| Crystal | Space group | Case | Functional | Result |
|---|---|---|---|---|
| InGa3As3Bi | R3m | - | MACE-MPA-0 (machine-learned potential) | elastic stiffness coefficient c44 11.57 GPa; Hill-averaged Poisson ratio 0.351; speed of sound (longitudinal, polycrystalline) 3.241 km s⁻¹; polycrystalline transverse sound velocity 1.552 km s⁻¹; Debye temperature from elastic constants 172.9 K |
| C6H10S2 | P21/c | +0.75% biaxial strain in the (001) plane | r2SCAN+D3(BJ) | hole conductivity effective mass (directional harmonic mean) 1.514 m_0 |